DFT results

## Ca$_2$CrTc$_2$O$_{12}$ in C2/c
r2SCAN results
shear modulus: 24 GPa
Young's modulus: 62 GPa